{"compound": "a-HfO₂ on a-InGaZnO₄", "system": "In atom (bonded to 4 O at 2.03 to 2.17 Å; 2.6 Å into the amorphous InGaZnO4 from the interface) in a stack", "method": "HSE", "remark": "one small model of the interface", "ground-state In partial charge from intrinsic atomic orbitals [e]": 1.15}
{"compound": "Al₂O₃/In₀.₅Ga₀.₅As(001) stack (cation-terminated substrate)", "system": "In atom (bonded to 3 As at 2.68 to 2.75 Å and 1 In at 3.07 Å; 2.1 Å from the defect's centre; 6.8 Å into the In0.5Ga0.5As from the interface) at an As vacancy (charge +1; 7.9 Å into the In0.5Ga0.5As from the interface) in a stack", "method": "HSE", "remark": "one small model of the interface; the alloy is an ordered stand-in", "ground-state In partial charge from intrinsic atomic orbitals [e]": 0.13}
{"compound": "a-Al₂O₃ on a-InGaZnO₄", "system": "In atom (bonded to 5 O at 2.10 to 2.21 Å; 6.6 Å into the amorphous InGaZnO4 from the interface) in a stack", "method": "HSE", "remark": "one small model of the interface", "ground-state In partial charge from intrinsic atomic orbitals [e]": 1.21}
{"compound": "a-Al₂O₃/bixbyite In₂O₃(001)", "system": "In atom (bonded to 6 O at 2.17 to 2.20 Å; 6.2 Å into the bixbyite In2O3 from the interface) in a stack", "method": "HSE", "remark": "one small model of the interface", "ground-state In partial charge from intrinsic atomic orbitals [e]": 1.22}
{"compound": "pseudomorphic In0.5Ga0.5As on InP(001)", "system": "In atom (bonded to 4 P at 2.55 to 2.56 Å; 6.7 Å into the InP from the interface) in a stack", "method": "HSE", "remark": "one small model of the interface; the alloy is an ordered stand-in", "ground-state In partial charge from intrinsic atomic orbitals [e]": 0.32}
{"compound": "a-Al₂O₃ on a-InGaZn₄O₇", "system": "In atom (bonded to 6 O at 2.15 to 2.49 Å; 3.1 Å from the defect's centre; 0.7 Å into the amorphous InGaZn4O7 from the interface) at an O vacancy with added 2 F (charge 0; 0.9 Å into the amorphous Al2O3 from the interface) in a stack", "method": "HSE", "remark": "one small model of the interface", "ground-state In partial charge from intrinsic atomic orbitals [e]": 1.25}
{"compound": "a-HfO₂ on a-InGa₃Zn₂O₈", "system": "In atom (bonded to 7 O at 2.16 to 2.44 Å; 2.4 Å into the amorphous InGa3Zn2O8 from the interface) in a stack", "method": "HSE", "remark": "one small model of the interface", "ground-state In partial charge from intrinsic atomic orbitals [e]": 1.20}
{"compound": "amorphous SiO2 on amorphous InGaZnO4 (model 2)", "system": "In atom (bonded to 5 O at 2.00 to 2.47 Å; 0.1 Å into the amorphous InGaZnO4 from the interface) in a stack", "method": "HSE", "remark": "one small model of the interface", "ground-state In partial charge from intrinsic atomic orbitals [e]": 1.34}
{"compound": "a-Al₂O₃ on a-In₃GaZn₂O₈", "system": "In atom (bonded to 5 O at 2.05 to 2.20 Å; 3.5 Å from the defect's centre; 6.6 Å into the amorphous In3GaZn2O8 from the interface) at an O vacancy with added 2 H (charge +4; 5.7 Å into the amorphous In3GaZn2O8 from the interface) in a stack", "method": "HSE", "remark": "one small model of the interface; includes a wider rearrangement of the stack; the passivant doesn't stay bonded at the defect; the defect has rebonded away from its first site", "ground-state In partial charge from intrinsic atomic orbitals [e]": 1.21}
{"compound": "a-HfO₂ on a-InGaZn₄O₇", "system": "In atom (bonded to 5 O at 2.07 to 2.29 Å; 4.8 Å into the amorphous InGaZn4O7 from the interface) in a stack", "method": "HSE", "remark": "one small model of the interface", "ground-state In partial charge from intrinsic atomic orbitals [e]": 1.10}
{"compound": "Al2O3 on In-terminated InP(001)", "system": "In atom (bonded to 2 O at 2.07 to 2.10 Å and 2 P at 2.52 to 2.54 Å; 0.7 Å into the InP from the interface) in a stack", "method": "HSE", "remark": "one small model of the interface", "ground-state In partial charge from intrinsic atomic orbitals [e]": 0.86}
{"compound": "a-HfO₂ on a-In₂O₃", "system": "In atom (bonded to 6 O at 2.09 to 2.38 Å; 5.1 Å into the amorphous In2O3 from the interface) in a stack", "method": "HSE", "remark": "one small model of the interface", "ground-state In partial charge from intrinsic atomic orbitals [e]": 1.22}